| Compound | Symmetry | System | Method | Result |
|---|---|---|---|---|
| ordered WVS0.5Te3.5 | #156 | biaxially strained by -1% in the (0001) plane | r2SCAN+rVV10 | unit cell dimension a 3.481 Å; unit cell dimension c 27.95 Å; density 7.896 g/cm³; mean nearest-neighbour distance 2.657 Å; shortest bond length from Te to its first coordination sphere 2.677 Å; maximum first-shell Te–neighbour separation r_max 2.733 Å |
| Pd1 Pt2 Si4 | #166 | biaxially strained by -1.6% in the (0001) plane | r2SCAN | unit cell dimension a 3.794 Å; unit cell dimension c 26.24 Å; density 9.271 g/cm³; mean nearest-neighbour distance 2.465 Å; shortest bond length from Si to its first coordination sphere 2.390 Å; maximum first-shell Si–neighbour separation r_max 2.652 Å |
| O16 Se1 Sr2 Te1 V4 | #12 | +1.5% uniaxial deformation along [100] | r2SCAN | unit cell dimension a 17.07 Å; lattice parameter b 5.699 Å; unit cell dimension c 8.661 Å; density 3.807 g/cm³; mean nearest-neighbour distance 1.805 Å; shortest bond length from O to its first coordination sphere 1.646 Å |
| Fe2 In1 Y2 | #65 | biaxially strained by +0.8% in the (010) plane | r2SCAN | unit cell dimension a 3.727 Å; lattice parameter b 13.43 Å; unit cell dimension c 4.172 Å; density 6.430 g/cm³; mean nearest-neighbour distance 2.570 Å; shortest bond length from Fe to its first coordination sphere 2.105 Å |